{"formula": "initially bare monoclinic ZrO2(-111), then modified (O replaced by 2 Cl: 0.8 per nm²)", "case": "recoil ejection of Cl from the surface, kick along the outward normal to the Cl atom, which has 2 Cl-Zr bonds to the surface and lies 0.16 Å below the highest atom, 1.33 nm² cell at 0 K, one trajectory after a recoil of 6.208 eV", "xc": "r2SCAN molecular dynamics", "atomic-sphere magnetic moment of the Cl at t = 85.04 fs [μ_B]": 0.00}